{"compound": "β-LiAl", "space_group": "Fd-3m", "system": "-2% uniaxial strain along [110]", "method": "DFT-PBEsol", "total EPC strength λ": 0.273, "electronic MFP λe (T = 300 K) [nm]": 12.28}
{"compound": "AlNaGe", "space_group": "#129", "method": "optB88-vdW", "calculated bandgap [eV]": 0.00}